Simulation summary

Q: What does LAK on r²SCAN geometries give for an O atom (neighbours Ga at 1.85 Å (which has 3 O), Zn at 2.01 Å (4 O), Zn at 2.04 Å (4 O), Zn at 2.12 Å (5 O); 3.21 Å from the defect) at an O vacancy (charge +1; the missing O was bonded to 2 In, 1 Ga and 1 Zn; nearest metals Ga at 1.7 Å, In at 2.4 Å, Zn at 2.6 Å, In at 2.8 Å and Zn at 3.2 Å) in InGaZnO₄ in the amorphous phase (remark: not checked against measurements; a learned potential made the glass; this form is never the stable one in HSE06)?
A: The isotropic ¹⁷O hyperfine coupling is -47.5 MHz, the principal ¹⁷O hyperfine value (smallest in size) is -38.7 MHz, the principal ¹⁷O hyperfine value (middle in size) is -38.9 MHz and the principal ¹⁷O hyperfine value (largest in size) is -65.0 MHz.